DFT results

At the MS2 level, MgCu2GeTe4 [I-42m] shows a computed direct band gap of 0.403 eV. At the hybrid DFT (HSE06) level, MoPtS2Te2 [P3m1] shows a DOS within ~0.2 eV of EF of 0.384 states/eV per atom, an electron spin polarization in an energy window around EF of 54.69 % and a max. atomic spin moment ms of 2.166 μB. According to DFT (r2SCAN), KInSi [P-6m2] has a computed band gap Eg of 0.20 eV. According to HSE12, In6GaSbAs6 [R3m] has a computed band gap Eg of 0.48 eV.